First-principles data

HfZr2NbN4 [P4/mmm], Ti substituting for Zr, 1 in 8 by DFT (PBEsol) => N(E) within ~0.4 eV of EF 0.336 states/eV per atom